We ran r2SCAN with spin–orbit coupling on hole carriers in cubic ordered Ga0.875Al0.125As [F-43m] and found that its thermoelectric power at 600 K and a carrier density of 1e+18 cm⁻³ is 558 uV/K, its thermoelectric power at 600 K and a carrier density of 1e+19 cm⁻³ is 362 uV/K, its thermoelectric power at 600 K and a carrier density of 1e+20 cm⁻³ is 187 uV/K and its thermoelectric power at 600 K and a carrier density of 1e+21 cm⁻³ is 79 uV/K.